Calculated properties

crystal; symmetry; functional; maximum polar-mode LO frequency ωLO [cm^-1]
CuF4Na2; P21/c, No. 14; r²SCAN and HSE06; 546
Sb2Te3; P-3m1; r²SCAN and r²SCAN+rVV10; 168
ilmenite-type zinc metatitanate; -; r2SCAN meta-GGA; 765
Zr2Pt2GaSb; I-42d; r2SCAN meta-GGA; 239
Ag2HgS3SeSi; Cm, No. 8; r2SCAN meta-GGA; 523
Cl2NbS2; C2/m, No. 12; r²SCAN and r²SCAN+rVV10; 595
aluminium orthovanadate; C2/m, No. 12; r2SCAN meta-GGA; 1077
CaFe4O16P4; P1, No. 1; r²SCAN+U and HSE06; 1204